Simulation summary

gaseous (diethylamino)trimethylsilane (SiMe3(NEt2)), C atom (bonded to 3 H and Si; one of 3 alike), molecule in isolation by r2SCAN+rVV10 → C–H bond length 1.09 Å, C–Si bond length 1.87 Å
isolated slab with 8 metal-atom layers built from bulk ferroelectric Pca21 HfO2 in the (110) orientation, bare 2×1 slab, polar axis along c by r2SCAN+rVV10 (remark: not checked against measurements) → CN_eff (cation layer 1 from the surface, two-face average) 5.3, CN_eff (cation layer 2 from the surface, two-face average) 6.7, CN_eff (cation layer 3 from the surface, two-face average) 6.9, CN_eff (cation layer 4 from the surface, two-face average) 6.8
Li atom inserted into amorphous Zr2Al2O7, charge q = 0, average of all cells by r²SCAN (remark: a learned potential made the glass; charge or spin leaves the guest in some cells) → Bader atomic charge of Li at the migration starting point 0.90 e, net spin moment at the start of migration 1 Bohr magnetons, nearest-neighbor distance of Li in the initial state of migration 1.92 Å, initial-state strain energy of the glass matrix for migration 1.91 eV
InGaZnO4 (amorphous, low density, 4.75 g/cm³), Zn atom (neighbours O at 1.92, 1.94, 1.95 and 2.25 Å; H at 1.78 Å; nearest metal Zn at 2.92 Å; 1.78 Å from the defect) at interstitial H (charge 0; as H on metal; nearest metals Zn at 1.8 Å, Zn at 1.8 Å, In at 2.7 Å, Ga at 2.9 Å and In at 3.1 Å) by LAK on r2SCAN geometries (remark: a learned potential made the glass; the structure isn't a minimum in HSE06; this form is never the stable one in HSE06) → s-like net spin within the atom's PAW radius -0.014 electrons, p-projected spin density integrated over the atomic PAW sphere -0.006 electrons, net spin of d character in the atom's projector augmented-wave sphere 0.093 electrons